First-principles data

formula, space group, functional, result
Sb₂OF₄, Cm, r2SCAN+D3, inter-chain binding energy per unit length 278 meV/Å; interchain binding energy without dispersion correction 193 meV/Å
demicheleite-(Br) (BiSBr), -, r2SCAN+D4, inter-chain binding energy per unit length 295 meV/Å
Hg₂MoO₂F₄, C2, r2SCAN+rVV10, inter-chain binding energy per unit length 224 meV/Å; interchain binding energy without dispersion correction 147 meV/Å
GeSF₂, Cmc2₁, r2SCAN+D4, inter-chain binding energy per unit length 81 meV/Å
SiAsCl₂, C2/m, r2SCAN+D4, inter-chain binding energy per unit length 134 meV/Å